When a niobium-on-tantalum substitution in hexagonal BaTaS3 (P6_3/mmc) (16.7% Nb doping) is calculated with r2SCAN (remark: doubtful), the DOS within ~0.4 eV of E_F is 0.227 states/eV per atom.
We ran PBE on a neutral gallium vacancy in monoclinic GaAl2BAs4 (Pm) (32-atom supercell, referenced to the pure elements) and found that its E_f is 2.71 eV.
When monoclinic ordered Cd0.5Zn0.5Cl2 (C2/m) is calculated with MACE-MPA-0+D3(BJ) (machine-learned potential), the incompressibility is 22 GPa.
We ran PBEsol on the (11-20) rhombohedral lithium bismuthate surface (R-3c) (5.5 Å thick film) (remark: doubtful: it includes the strain energy of another functional's geometry) and found that its specific surface energy is 1.10 J/m2.
When the (001) monoclinic ordered Hf0.5Ti0.5O2 surface (P2_1) (15.1 Å thick film) is calculated with PBE (remark: doubtful: it includes the strain energy of another functional's geometry), the specific surface energy is 2.50 J/m2.
We ran PBEsol on cubic Cr2VO4 (Fd-3m) and found that its lattice constant a is 8.369 Å, its calculated density is 4.961 g/cc, its mean NN distance is 1.972 Å and its average distance d_avg from V to the 4 nearest atoms is 1.957 Å.
When trigonal AlIn7Te2Se3S3 (P3m1) is calculated with PBE+D3(BJ)+SOC, the formation energy per atom is -0.46 eV per atom.
When the (110) surface of MgO (Fm-3m) (7.5 Å film) is calculated with PBE, the EA is 2.75 eV. In the lab, MgO (Fm-3m) shows an electron affinity of 1 eV.